According to ωB97M-V/SMD//B3LYP-D4 with no outer waters, the aqueous [Sc(C2H5NO2)(OH)(H2O)4]²⁺ ion (pentagonal bipyramidal, singlet, ligand bound by 2 carboxyl O, protonated at amine N; ligand, in any protonation state: glycinate) has an IAO net charge q(Sc) of 1.40 e, an intrinsic atomic orbital charge on the glycinate ligand of 0.38 e, a mean IAO charge of the aqua ligands of 0.18 e, an IAO partial charge of the OH ligand of -0.48 e and a highest IAO charge on any H atom of 0.438 e.

At the ωB97M-V/SMD//B3LYP-D4 with no outer waters level, the aqueous [Sc(H3SiO4)(H2O)5]²⁺ ion (octahedral, singlet, ligand bound by 1 O, protonated at O ×3; ligand, in any protonation state: silicate) shows an IAO net charge q(Sc) of 1.48 e, an IAO charge on the H3SiO4 ligand of -0.45 e, a mean IAO charge of the aqua ligands of 0.20 e and a highest IAO charge on any H atom of 0.449 e.